First-principles data

Task: estimate the DFT (r2SCAN) result for ScZr2TaO in P4/mmm.
Answer: computed bandgap energy 0.0 eV

Task: estimate the DFT (r2SCAN) result for LaAg2Ga2 in I4/mmm.
Answer: unscreened Drude plasma energy 5.48 eV, lowest bare plasma energy over all polarisations 4.93 eV, lowest-energy plasmon 12.09 eV, plasmonic figure of merit −ε′/ε″ at 633 nm 0.34, total solar absorptance of an opaque surface 38 % and daylight transmittance of a 10 nm film 34 %

Q: What does DFT (r2SCAN) give for Ni$_3$Cu in I4/mmm, tetragonal?
A: The Drude plasma frequency is 5.49 eV, the Fermi-surface rms average of v$_F$ is 3.77 ×10⁵ m/s, the ρ$_{0λ}$ product is 8.40 ×10⁻¹⁶ Ω m², the minimum plasma energy ħω_p is 5.30 eV, the ω$_p$,max is 5.58 eV and the ρλ along the most favorable axis is 8.14 ×10⁻¹⁶ Ω m².

Task: estimate the DFT (r2SCAN) result for Mg$_2$Pt$_2$In in Immm, orthorhombic.
Answer: electronic DOS at the Fermi energy 0.28 per eV per atom

Task: estimate the DFT (r2SCAN) result for Y$_{12}$Co$_5$In in Immm, orthorhombic.
Answer: electronic DOS at the Fermi energy 0.68 per eV per atom

Task: estimate the DFT (r2SCAN) result for Ge$_{14}$Si$_{17}$P in Pm, monoclinic.
Answer: ρλ along the worst axis 397 ×10⁻¹⁶ Ω m²

Task: estimate the r2SCAN+U result for Sr2FeO4 in P21/c.
Answer: net magnetization 0.0 μB per atom

Task: estimate the r2SCAN+rVV10 shifted to the HSE06 gap result for C$_3$H$_5$N$_7$O$_7$ in Pc, monoclinic.
Answer: lowest photon energy with direct absorption coefficient α$_{dir}$ ≥ 1 μm⁻¹ 3.64 eV, computed absorption onset relative to the band gap 0.01 eV, lowest photon energy with direct absorption coefficient α$_{dir}$ ≥ 10 μm⁻¹ 3.69 eV, direct optical absorption coefficient α at λ = 589 nm 0.00 per μm and ideal solar conversion efficiency of a 0.5 micron thick PV cell without phonon-assisted absorption 0.8 %